DFT results

Crystal & Space group & Case & Theory & Result \\
\hline
AlGa$_{3}$N$_{2}$As$_{2}$ & #6 & - & RPA@r2SCAN & formation energy -0.39 eV/atom \\
PbSn$_{3}$O$_{8}$ & #6 & -2% biaxial strain in the (001) plane & CAM-B3LYP & onset of strong absorption (10 per μm) 5.769 eV; reflectance at 589 nm 9.421 %; refractive index at 589 nm 1.886; extinction coefficient at 589 nm 0.000; refractive index at 193 nm 2.227; extinction coefficient at 193 nm 0.326 \\